Computed values

Q: What does PBE give for an Al4AsGaP4(0 1 0) slab [Cm, #8] (thickness t = 5.9 Å)?
A: The surface formation energy is 0.87 J m⁻².

Task: estimate the PBE result for In16S7Se5 [Pm, #6] (remark: doubtful: it includes the strain energy of another functional's geometry).
Answer: ΔH_mix relative to In4Se3 (Pnnm) and In4S3 (Pnnm) 3.425 meV atom⁻¹